| Formula | Space group | Case | Method | Remark | Result | experiment |
|---|---|---|---|---|---|---|
| orthorhombic ordered W0.5Mo0.5N | Pmm2 | +3% isotropic strain within the (010) plane | PBE | - | density of states at the Fermi energy 0.570 states/eV per atom; mean Fermi velocity ⟨v_F⟩ 4.929 10⁵ m/s; E_strain 33.98 meV per atom; mean in-plane normal stress in the tension-positive convention 16.96 GPa | - |
| BaHfInSn2 | Cmmm | - | PET-OMAD-S (machine-learned potential) | - | ΔE_f -0.29 eV/atom | - |
| Na2TaNbO6 | R3 | -1% biaxial strain in the (0001) plane | HSE06@PBE | - | calculated minimum direct band gap 4.594 eV | - |
| rhombohedral PbSi4CGe4 | R3m | - | MACE-MPA-0 (machine-learned potential) | without LO-TO splitting | top zone-centre optical mode 426 cm-1 | - |
| monoclinic Fe9CoPt2 | P2/m | [001]–[010] shear strain: +1.2% | PBEsol | - | net magnetization 2.22 μB/atom | - |
| orthorhombic IrNi5Cu2Al8 | Cmmm | +2% isotropic strain within the (001) plane | SevenNet-l3i5 (machine-learned potential) | - | volume per atom 12.8 Å³/atom | - |
| CdPb5O6 | - | isolated sheet | HSE06@PBE | - | ionization potential 5.36 eV | - |
| SrPbSiGeO6 | Pmmm | - | PBEsol | - | longest O–neighbour distance in the first coordination sphere 1.930 angstrom | - |
| tetragonal ordered CaZr0.5Ti0.5O3 | P4mm | - | HSE06 | - | calculated band-gap energy 4.67 eV | - |
| rhombohedral Mg6ZnO7 | R-3m | under uniaxial strain of -1.6% in the [0001] direction | rigid-ion Morse (force field) | - | volume per atom 9.4 Å³/atom | - |
| monoclinic ordered LiCl0.75Br0.25 | C2/m | +2.4% isotropic strain within the (010) plane | PBEsol | - | conduction-band effective mass 0.44 m_e | - |
| rhombohedral Si2CGe | R3m | +3% isotropic strain within the (0001) plane | RPBE | - | mean density of states in a window of roughly ±0.2 eV centred on E_F 0.058 states/eV per atom | - |
| dolomite CaMgC2O6 | - | -2.4% isotropic strain within the (0001) plane | PBEsol | - | lattice parameter a 4.703 angstrom; c-axis length 16.30 angstrom; density 2.943 g/cm³; average nearest-neighbour interatomic distance 1.472 angstrom; d_min(Ca–first shell) 2.340 angstrom; longest Ca–neighbour distance in the first coordination sphere 2.340 angstrom | unstrained CaMgC2O6 (dolomite, R-3): a = 4.807, c = 16.002 Å (297 K), density 2.8 g/cm³ (specific gravity) |
| monoclinic Na4CoO3 | Cc | - | PBE+U | - | calculated band gap on the k-point mesh, which may exceed the true gap (0 if below 0.1 eV) 1.46 eV | - |
| monoclinic ordered ZnGe0.5Si0.5N2 | Pc | -0.5% isotropic strain within the (100) plane | PBE | - | calculated band-gap energy 2.49 eV | - |
| rhombohedral PbSrF4 | R-3m | at the lattice parameters of BaSrF4 | optB88-vdW | - | frequency of the lowest Γ-point optical mode (negative values denote imaginary frequencies) 61.35 cm-1 | - |
| AlBN2 | R3m | +2% biaxial strain in the (0001) plane | PBE | - | conduction-band effective mass 0.43 m_e | - |
| monoclinic Ga3As2N | Cc | at the lattice parameters of Ga3P2N | PBE | - | calculated band-gap energy 0.42 eV | - |
| rhombohedral Hf2Ti2C3N | R3m | - | PET-MAD-S 1.6 (machine-learned potential) | without LO-TO splitting | top zone-centre optical mode 698 cm-1 | - |
| zinc blende AlAs | - | under uniaxial strain of +0.75% in the [111] direction | HSE06@PBE | - | calculated band-gap energy 2.08 eV | unstrained AlAs (F-43m): band gap 2.15 eV (300 K) |
| Pb3HfSn2S9 | Cmmm | - | PBEsol | - | ΔE_f -0.44 eV/atom | - |
| cubic Cs3Sb | - | +1.6% isotropic strain within the (110) plane | PET-OMAD-S (machine-learned potential) | - | E_strain 0.766 meV per atom; mean in-plane normal stress in the tension-positive convention 0.181 GPa | - |
| cubic Ti4PdPt3Sn4 | P-43m | - | r²SCAN | - | conduction-band effective mass 1.26 m_e | - |
| SnS2 | - | isolated sheet, under an in-plane biaxial strain of +1.5% | HSE06@PBE | - | ionization potential 7.48 eV | - |